* FeMnSSe (11-20) surface (R3m, rhombohedral), thickness t = 7.0 Å: LDA (remark: doubtful) magnetic moment per atom 0.93 μ_B/atom